Calculated properties

thermal ALD of Rh on Rh(111) from Rh(MeCp)(chd), then H2O2, doses: 10 Pa for 2 s then 100 Pa for 10 s, with 5 s purges, chd: 1,3-cyclohexadiene; a mean-field microkinetic model on optB88-vdW//rev-vdW-DF2 (worse than guessing on published processes) (remark: this model missed its lab check; the model has no sink for the precursor's carbon, so any that stays limits growth; self-limited growth, with solid C favoured); net Rh GPC at 200 °C 3.0 atoms/nm²